Computed values

crystal, space group, case, theory, computed band gap [eV]
TiTaRu2Ga4, P4mm, on the lattice of TiTaRu2Al4, HSE06, 0.00
Ca3Mo2O7, I4/mmm, lattice fixed to that of Ca3Mn2O7, HSE06, 0.00
Pt3Al, Pm-3m, -2% biaxial strain in the (111) plane, HSE06, 0.00
WIr4Ag3, I4/mmm, -, TM, 0.00
C14H8Fe2N6O4S4, P-1, 4 GPa, HSE06+D3, 2.80
Hg2Sn2S3Te, P4mm, -, LDA, 0.00
Ta4Se3S5, R3m, -, rSCAN, 0.00
Ca2NiAu3Ga4, P-4m2, +2.4% biaxial strain in the (100) plane, HISS, 0.00